Simulation summary

DFT-HSE06 predicts that tin selenohypodiphosphate (Sn$_{2}$P$_{2}$Se$_{6}$) (R-3, rhombohedral) has a net magnetization of 0.0 μB/atom. DFT-r2SCAN gives a (11-20)-oriented surface of ZnInPS (R3m, rhombohedral) a γ$_{surf}$ of 0.5 J/m^2. r2SCAN+U with independent particles and r2SCAN+U's gap predicts that HoCuO$_{3}$ (Pnma, orthorhombic) has a difference in optical absorption threshold between polarizations of 0.06 eV, an independent-particle electronic dielectric constant of 11.03, an α(589 nm) of 49.71 per μm and a maximum theoretical power conversion efficiency (PCE) of a solar absorber layer 30 nm thick of 24.0 %. Meep, on r2SCAN gives TaNbMoSi6 (P2/m) a wire-grid polarizer extinction ratio at 365 nm of 57.9 dB and a wire-grid polarizer transmittance at 365 nm of 57 %. DFT-HSE06 predicts that AlRhO3 (R3c) has a calculated direct band gap of 3.72 eV. DFT-r2SCAN predicts that InSnTaO$_{6}$ (P321, trigonal) has a high-frequency dielectric constant ε$_{∞}$ (r2SCAN) of 4.49. r2SCANh gives Ru$_{2}$SiO$_{4}$ (Fd-3m, cubic) an optical dielectric constant of 5.67, a minimum optical phonon frequency at q = 0 of 148 1/cm and a highest phonon frequency at Γ with the non-analytical term correction of 877 1/cm. DFT-r2SCAN gives Ca$_{5}$Pb$_{3}$Zr$_{8}$O$_{24}$ (R3, rhombohedral) a lattice contribution to the thermal conductivity at room temperature, maximized over direction (Boltzmann equation, r2SCAN functional) of 2.24 W/m·K. DFT-r2SCAN gives a (111)-oriented surface of Si$_{16}$C$_{15}$N (I-43m, cubic) a γ$_{surf}$ of 3.6 J/m^2. G0W0@r2SCAN, with spin-orbit coupling where it matters, at 300 K predicts that ZnNb$_{4}$Se$_{8}$ (F-43m, cubic) (start: r²SCAN, carriers: electrons) has an n-type DOS effective mass m$_{d}$* at the G₀W₀ level of 3.40 m_e. r2SCAN+rVV10 gives the (411) surface of W4SiTe8 (F-43m) a γ$_{surf}$ of 0.6 J/m^2. DFT-HSE06 predicts that ThZr$_{6}$Ni$_{7}$In$_{3}$PbBi$_{3}$ (R3, rhombohedral) has a calculated band gap of 0.5 eV. DFT-r2SCAN gives Mn$_{3}$FeNi$_{6}$ (P4/mmm, tetragonal) a volumetric mass density of 8.07 g/cc, a ΔE vs. competing phases of 68 meV atom⁻¹, a cohesive energy of the solid of 4.39 eV atom⁻¹ and a N(E$_{F}$) of 0.93 per eV per atom. r2SCAN+rVV10 gives CsAg$_{3}$Hg$_{2}$SnAs$_{4}$Te$_{2}$Se$_{10}$ (C2, monoclinic) an E$_{form}$ of -0.3 eV atom⁻¹. Boltzmann equation in r2SCAN+rVV10 predicts that Nb$_{2}$SiTe$_{4}$ (P2$_{1}$/c, monoclinic) (temperature: 300) has an orientation-averaged phonon thermal conductivity at room temperature from r²SCAN Boltzmann transport calculations of 12.56 W/m·K, a κ$_{lat}$ along the lowest-conductivity axis (T = 300 K, BTE, r²SCAN) of 1.73 W/m·K, a κ$_{L}$ anisotropy (max/min) at room temperature from the r²SCAN phonon BTE of 10.81, a r2SCAN BTE mode-averaged phonon linewidth normalized by frequency at room temperature of 0.75 % and a wave-like tunneling fraction of the lattice thermal conductivity at room temperature from the Boltzmann transport equation with r2SCAN of 0.76 %. DFT-HSE06 predicts that LaY$_{3}$Rh$_{3}$PtSbTe$_{3}$ (P6$_{3}$mc, hexagonal) has a calculated band gap of 0.0 eV. linear response in PBEsol predicts that Mo$_{2}$Tc (P-3m1, trigonal) has a λ$_{ep}$ of 1.63. r2SCAN+rVV10 gives Cs2PtI6 (Fm-3m) a bulk modulus of 15 GPa. r2SCAN, of the electrons alone, at long wavelengths predicts that boron oxyfluoride (BOF) (Pca2$_{1}$, orthorhombic) has a refractive index anisotropy (Δn) of 0.092 and an optical refractive index of 1.474. DFT-r2SCAN gives a (101)-oriented surface of rutile osmium dioxide a γ$_{surf}$ of 1.7 J/m^2. DFT-r2SCAN predicts that MgZnC (F-43m, cubic) has a modulus of elasticity in shear of 83 GPa and an elastic modulus of 203 GPa. DFT-r2SCAN predicts that LiCu2Mn6Te9 (Pmmn) has a modulus of elasticity in shear of 6 GPa and an elastic modulus of 17 GPa. DFT-HSE06 predicts that Cu$_{2}$In$_{2}$TeS$_{3}$ (C2, monoclinic) has a calculated direct band gap of 1.16 eV, a calculated band-gap energy (incl. SOC) of 1.10 eV, a volumetric mass density of 5.11 g/cc and a ΔE vs. competing phases of 29 meV atom⁻¹. DFT-r2SCAN predicts that LiAlTi$_{2}$O$_{6}$ (R3, rhombohedral) has an E$_{form}$ of -3.2 eV atom⁻¹.